Relaxed structures from a DFT study of Be on Si's site next to vanadium (V, which isn't a vacancy) on Si's site in SiC (P63mc); 4H polytype, on the Si site with 4 C at 1.88 to 1.89 Å and the Si site with 4 C at 1.89 to 1.90 Å

They can include metastable forms, forms that only their symmetry keeps from distorting, and reference structures, such as a clean host or a free molecule. Many lattices were held, and may come from another functional. Learned potentials proposed many of the starting structures, and made any amorphous part.

A supercell with the defect (1 Be, 80 C, 78 Si and 1 V atoms, charge -1), relaxed in r2SCAN:
160
Lattice="-6.1558 10.6622 0 7.6948 -2.6655 -10.0772 -12.3116 -5.3311 0" pbc="T T T"
Si -4.613 -7.986 -10.076
Si -6.154 -5.331 -10.074
Si -3.075 -5.331 -10.075
Si -7.69 -2.668 -10.075
Si -4.62 -2.673 -10.073
Si -1.54 -2.67 -10.076
C -6.155 -5.329 -8.187
C -3.078 -5.33 -8.187
C -7.693 -2.667 -8.187
C -4.618 -2.668 -8.186
C -1.541 -2.666 -8.187
C 1.539 -2.662 -8.187
C 4.616 -2.66 -8.189
C -9.235 0.001 -8.189
C -6.159 -0.002 -8.188
C -3.083 -0.004 -8.19
C 0 -0.002 -8.191
C 3.078 0.002 -8.19
C -10.773 2.671 -8.187
C -7.698 2.665 -8.189
C -4.631 2.662 -8.183
C -1.541 2.668 -8.201
C 1.542 2.668 -8.192
C -6.156 5.332 -8.19
C -3.081 5.346 -8.182
C 0 5.338 -8.19
Si -0.001 -3.554 -7.556
Si -7.696 -0.89 -7.554
Si -1.543 -0.89 -7.558
Si 1.54 -0.888 -7.555
Si -9.236 1.78 -7.555
Si -6.163 1.774 -7.551
Si -3.092 1.776 -7.57
Si 0.003 1.776 -7.573
Si 3.081 1.777 -7.554
Si -7.696 4.443 -7.553
Si -4.619 4.444 -7.56
Si 1.538 4.447 -7.559
Si -1.546 4.455 -7.57
Si -3.079 7.116 -7.551
Si -0.001 7.116 -7.554
Si -4.616 -6.214 -7.544
Si -6.154 -3.556 -7.542
Si -3.081 -3.556 -7.544
Si -4.622 -0.893 -7.548
Si 4.619 -0.885 -7.55
C -7.694 -6.217 -5.663
C -9.234 -3.553 -5.662
C -6.154 -3.555 -5.655
C -3.079 -3.556 -5.656
C -10.774 -0.887 -5.665
C -7.696 -0.89 -5.66
C -4.618 -0.891 -5.663
C -1.54 -0.887 -5.665
C 1.538 -0.886 -5.662
C -12.314 1.779 -5.662
C -9.236 1.777 -5.662
C -6.159 1.773 -5.659
C -3.078 1.777 -5.671
C -0.002 1.779 -5.672
C -10.772 4.446 -5.656
C -7.695 4.442 -5.665
C -4.616 4.443 -5.664
C -1.539 4.445 -5.67
C -6.156 7.109 -5.663
C -3.079 7.113 -5.658
Si -9.229 -5.332 -5.032
Si -6.148 -5.326 -4.989
Si -7.687 -2.67 -5.029
Si -4.616 -2.674 -4.989
Si -1.545 -2.667 -5.037
Si -9.232 0 -5.037
Si -6.153 -0.005 -5.031
Si -3.083 -0.003 -5.037
Si -0.002 0.001 -5.041
Si -13.85 2.674 -5.031
Si -10.774 2.673 -5.036
Si -7.695 2.668 -5.036
Si -4.618 2.664 -5.042
Si -1.541 2.667 -5.046
Si 1.541 2.666 -5.041
Si -9.237 5.333 -4.996
Si -6.159 5.329 -5.039
Si -3.079 5.334 -5.041
Si 0 5.334 -5.041
Si -4.619 7.999 -5.036
C -10.772 -2.666 -3.152
C -12.311 -0.001 -3.152
C -0.001 0.003 -3.152
C -10.776 2.662 -3.151
C -4.616 2.664 -3.153
C -1.537 2.667 -3.155
C -3.074 5.329 -3.151
C -7.694 8.002 -3.153
C -9.236 -5.328 -3.146
C -7.692 -2.669 -3.146
C -4.612 -2.663 -3.14
C -9.235 -0.003 -3.148
C -6.159 -0.005 -3.145
C -3.073 0.003 -3.149
C -13.849 2.66 -3.145
C -7.694 2.656 -3.147
C -12.313 5.325 -3.139
C -9.216 5.321 -3.137
C -6.145 5.333 -3.149
C -4.617 7.998 -3.148
Si -9.239 3.574 -2.553
Be -10.763 6.215 -2.598
Si -7.715 6.216 -2.553
Si -7.654 -4.458 -2.529
Si -10.768 -4.444 -2.521
Si -12.309 -1.777 -2.522
Si -9.224 -1.784 -2.521
Si -6.122 -1.806 -2.529
Si -3.107 -1.798 -2.533
Si -13.848 0.89 -2.521
Si -10.772 0.891 -2.522
Si -7.69 0.883 -2.522
Si -4.617 0.881 -2.525
Si -1.541 0.888 -2.523
Si -15.384 3.557 -2.522
Si -12.306 3.59 -2.53
Si -6.158 3.554 -2.527
Si -3.077 3.553 -2.523
Si -4.613 6.219 -2.522
Si -6.16 8.885 -2.522
C -10.77 -4.439 -0.624
C -12.311 -1.78 -0.625
C -9.231 -1.78 -0.624
C -6.154 -1.777 -0.624
C -13.849 0.884 -0.623
C -10.779 0.874 -0.623
C -7.692 0.88 -0.623
C -4.617 0.891 -0.625
C -1.537 0.893 -0.625
C -12.318 3.547 -0.624
C -9.247 3.478 -0.646
C -15.39 3.554 -0.624
C -6.156 3.555 -0.628
C -3.077 3.553 -0.625
C -13.851 6.217 -0.624
C -4.607 6.221 -0.624
C -7.636 6.271 -0.647
C -9.231 8.897 -0.627
C -6.148 8.899 -0.624
C -10.799 6.237 -0.546
V -9.255 5.343 -0.118
Si -7.688 -2.67 -0.004
Si -6.152 -0.006 -0.001
Si -3.078 0.005 -0.002
Si -10.798 2.647 0.001
Si -16.927 2.669 -0.001
Si -13.853 2.663 -0.002
Si -7.687 2.655 0
Si -4.615 2.664 -0.001
Si -15.386 5.332 -0.002
Si -12.319 5.321 -0.001
Si -6.143 5.33 0
Si -10.765 8.008 0
Si -7.694 8.028 -0.002
